Computed values

r²SCAN+rVV10 predicts that Ag_6 cluster on TiN(111) with NH at 100% of the next-layer N sites (adsorption only, no surface reaction) (remark: this method missed its lab check; a larger cell may hold a lower, longer shape; an idealized termination) has an energy of the heaped or upright form less the flat-lying form of -0.04 eV.

HSE06 on r²SCAN geometries predicts that a Zn atom (bonded to 4 O and 1 H; to 4 O without the defect; 1.78 Å from the defect) at interstitial H (charge -1; as H on metal; nearest metals Ga at 1.7 Å, Zn at 1.8 Å, Ga at 2.5 Å, In at 2.9 Å and In at 3.2 Å) in amorphous InGaZnO4 (cooled at 3 K/ps) (remark: such values missed their lab check; a learned potential made the glass; usually not the lowest form at this charge) has a ⁶⁷Zn C_Q of 23.2 MHz.